{"compound": "coincidence interface of CoAl(110) with Si-terminated 3C-SiC(111)", "system": "8:11 coincidence cell, rotation angle 12.4°, SiC strained by 3.1% and -3.3%", "method": "RPBE", "remark": "not checked against measurements; an idealized interface; the interface was relaxed in a higher electronic state; its electronic or magnetic state is unsure", "energy per unit area to cleave the CoAl just behind its interfacial layer [J/m^2]": 3.45}